{"formula": "disodium tellurite", "sg": "Cm, No. 8", "xc": "G0W0 from r2SCAN", "smallest direct energy gap from single-shot GW with r²SCAN orbitals and eigenvalues [eV]": 5.47, "offset of the smallest direct gap above the band gap in G0W0 starting from r2SCAN [eV]": 0.42}
{"formula": "KAgO₂", "sg": "Cmcm, No. 63", "xc": "r2SCAN with independent particles and HSE06's gap, where absorption reaches 1 per μm", "remark": "by direct transitions alone, 0.62 eV above the indirect gap", "absorption onset (α = 1 μm⁻¹) [eV]": 3.28}
{"formula": "Pb₅Ti₆O₁₅(SeO₃)₂", "sg": "R3̄m, No. 166", "xc": "r2SCAN", "crystallographic density D_x [g/cm³]": 6.82, "E_compound − E_competing phases [meV per atom]": 87, "cohesive energy [eV/atom]": 5.39}
{"formula": "wurtzite lithium bromide", "experimental value": "LiBr (Fm-3m): cohesive energy 3.25 eV per atom (from formation heats); LiBr (phase not stated): density 3.464 g/cm³ (298 K, cubic)", "xc": "r2SCAN+rVV10", "crystallographic density D_x [g/cm³]": 2.95, "E_compound − E_competing phases [meV per atom]": 13, "cohesive energy [eV/atom]": 3.27}
{"formula": "BaSnV₂O₈", "sg": "C2/m, No. 12", "xc": "r2SCAN", "splitting between the top two valence bands at the VBM [eV]": 0.23, "minimum interband spacing to the next-higher band over near-edge electron states [eV]": 0.38, "minimum VB1–VB2 splitting over states near the VBM [eV]": 0.09}
{"formula": "NaMg₂Au", "sg": "Fm3̄m, No. 225", "xc": "r2SCAN", "smallest eigenvalue of the plasma frequency tensor [eV]": 6.92, "fraction of incident solar radiation absorbed by a flat surface [%]": 24, "−ε′/ε″ (633 nm)": 2.62, "R at 633 nm [%]": 81, "daylight transmittance at a film thickness of 10 nm [%]": 62, "reflectance difference between polarizations at 633 nm [points]": 0}
{"formula": "bismuth oxyselenide", "sg": "P3̄, No. 147", "xc": "G0W0 with spin-orbit coupling", "calculated energy band gap [eV]": 1.95}
{"formula": "NaScSe₂", "sg": "P3m1, No. 156", "xc": "r2SCAN+rVV10", "remark": "without LO-TO splitting", "ω_max(Γ) [cm-1]": 288}
{"formula": "Hf₂SiAsTe₂", "sg": "P4̄m2, No. 115", "xc": "r2SCAN+rVV10", "E_f [eV/atom]": -0.85}
{"formula": "CuAs", "sg": "P6₃/mmc, No. 194", "xc": "r2SCAN+rVV10", "crystallographic density D_x [g/cm³]": 7.37, "E_compound − E_competing phases [meV per atom]": 44, "cohesive energy [eV/atom]": 3.55, "total DOS at the Fermi energy [per eV per atom]": 0.42}
{"formula": "Bi2S2IBr", "sg": "P21/m", "xc": "HSE06+D3", "net magnetization [μB per atom]": 0.00}
{"formula": "KAlS2", "sg": "R-3m", "xc": "r2SCAN", "mean atomic volume [A^3/atom]": 20.5}
{"formula": "BaSrNb₂O₆", "sg": "Fm3̄m, No. 225", "xc": "PBEsol", "crystallographic density D_x [g/cm³]": 6.35, "total DOS at the Fermi energy [per eV per atom]": 0.23}
{"formula": "KSrAu₂Sb₂", "sg": "P6̄m2, No. 187", "xc": "r2SCAN+rVV10", "E_f [eV/atom]": -0.72}
{"formula": "ScSiH", "sg": "Cmcm, No. 63", "xc": "r2SCAN+rVV10", "fraction of incident solar radiation absorbed by a flat surface [%]": 45, "−ε′/ε″ (633 nm)": 0.00, "R at 633 nm [%]": 53, "reflectance difference between polarizations at 633 nm [points]": 8}
{"formula": "RbK₂PdF₅", "sg": "Pnma, No. 62", "xc": "r2SCAN+rVV10", "mean atomic volume [A^3/atom]": 18.8}
{"formula": "Li4Y3Si4", "sg": "Immm", "xc": "r2SCAN, for the best-conducting or the mean polarisation", "lowest plasmon energy (best-conducting or mean polarization) [eV]": 14.55}
{"formula": "Cs₂Te₂S", "sg": "P2₁, No. 4", "xc": "r2SCAN", "electronic dielectric constant": 5.64}
{"formula": "TaO₂I", "sg": "Cmcm, No. 63", "xc": "HSE06", "calculated smallest valence-to-conduction band separation at the same k-point [eV]": 1.86}
{"formula": "Cs₄PdAu₂H₁₂", "sg": "P4/mmm, No. 123", "xc": "r2SCAN+rVV10", "E_f [eV/atom]": -0.27}
{"formula": "LiSb₅S₈", "sg": "P1̄, No. 2", "xc": "r2SCAN+rVV10", "E_f [eV/atom]": -0.45}
{"formula": "cubic diantimony trioxide", "experimental value": "density 5.58 g/cm³ (senarmontite); Sb2O3 (phase not stated): cohesive energy 4.14 eV per atom (heats of formation)", "xc": "r2SCAN", "crystallographic density D_x [g/cm³]": 5.37, "E_compound − E_competing phases [meV per atom]": -57, "cohesive energy [eV/atom]": 4.13}
{"formula": "La4Te3", "sg": "I-43d", "xc": "a learned potential, quasi-harmonic to first order, on a structure that the potential relaxed and DFT didn't", "α_c (300 K, MLIP) [ppm/K]": 10.8}
{"formula": "KSrBiO₃", "sg": "P3̄, No. 147", "xc": "DD-r2SCANH with spin-orbit coupling", "calculated energy band gap [eV]": 5.28}